Simulation summary

Sr2CuTeO6 [I4/m]
functional: LAK
net spin moment: 0.10 μB/atom

Cr3Mn3Zn2C2 [P4mm, No. 99]
functional: MACE-MPA-0 (machine-learned potential)
average volume per atom: 11.6 Å³/atom